Compound, Space group, Case, Theory, Remark, Formation energy [eV per atom], measured
orthorhombic lanthanum orthotantalate, -, -, HSE06, -, -3.40, -
Tl2Ag2SeS, P21/m, 2 + 2 superlattice, HSE06, -, -0.28, -
vanadium tin oxide VSnO4, #113, 2/2 superlattice, LAK, doubtful: it includes the strain energy of another functional's geometry, -2.35, -
Hf2Sc2IrNi2Zn, #160, 4/4 superlattice, MACE-MPA-0 (machine-learned potential), -, -0.57, -
Mo-W-Pt-Pd compound MoWPt2Pd2, #25, 2/2 superlattice, MACE-MPA-0 (machine-learned potential), -, -0.26, -
Pd-Al-Ga compound Pd4Al3Ga3, #10, 1/1 superlattice, r2SCAN, -, -0.68, -
TaNbMo6, P4/mmm, 1 + 1 superlattice, PBEsol, -, -0.10, -
TiZrSSe3, #6, -, rev-vdW-DF2, -, -1.33, -
Ba2Cu2AsSb, #51, -, PET-OMat-S (machine-learned potential), -, -0.70, -
lithium yttrium copper phosphide LiYCu2P2, #164, -, PET-MAD-S 1.6 (machine-learned potential), -, -0.91, -
Rh-Cu-Ni compound Rh8CuNi, #123, 1/1 superlattice, TM, doubtful: it includes the strain energy of another functional's geometry, 0.04, -
Ca-Mg-La-Ga compound CaMgLa2Ga8, #115, 1/1 superlattice, PBEsol, -, -0.44, -
Zr-Tl-Cd compound ZrTl3Cd3, #160, 2/2 superlattice, r2SCAN, -, -0.02, -
Ti-In compound Ti4In, #71, -, PET-OMat-S (machine-learned potential), -, -0.08, -
In2AsP, Cm, -, PET-OMat-S (machine-learned potential), -, -0.22, -
Mg-La-Cu compound MgLaCu2, #194, -, TM, doubtful: it includes the strain energy of another functional's geometry, -0.08, -
Li2Se2AsPS2, #6, 1/1 superlattice, PBEsol, -, -0.62, -
Sr2Sb2O4BrCl, #6, 1/1 superlattice, r2SCAN, -, -2.28, -
Mn-Mo-Ir compound MnMoIr6, #187, 1/1 superlattice, PET-OMat-S (machine-learned potential), -, -0.26, -
Cu4Ge2Se3S3, #25, 1/1 superlattice, r2SCAN, -, -0.35, -
Hf-Cu-Zn-Ga compound Hf4CuZnGa2, #166, -, LDA, doubtful: it includes the strain energy of another functional's geometry, -0.29, -
Zn2Ga2O5, R3m, -, MACE-MPA-0 (machine-learned potential), -, -1.77, -
sodium titanium aluminum telluride Na2TiAlTe4, #164, 1/1 superlattice, vdW-DF2, -, -0.73, -
Mg-Ag-In-Hg compound Mg4Ag6InHg, #11, 2/2 superlattice, r2SCAN, -, -0.15, -
palladium copper telluride PdCuTe4, #10, -, PBEsol, -, -0.20, -
Nb-W-Al compound NbW2Al, #123, -, RPA@r2SCAN, -, 0.08, -
Ru4SiGe, Pmc21, 1 + 1 superlattice, PBEsol, -, -0.27, -
FeB-type TiSi, Pnma, -, MS-B86bl, -, -0.74, formation enthalpy -39.2 kcal/mol (orthorhombic)
stannite copper cadmium germanium sulfide, -, -, r2SCAN, -, -0.53, -
Co2Ni2In2BiSb, #6, 1/1 superlattice, r2SCAN, -, 0.06, -
silver aluminum gallium sulfide Ag2AlGaS4, #17, 2/2 superlattice, SCAN, doubtful: it includes the strain energy of another functional's geometry, -0.76, -
tantalum manganese phosphide Ta4MnP, #124, -, MS0, doubtful: it includes the strain energy of another functional's geometry, -0.26, -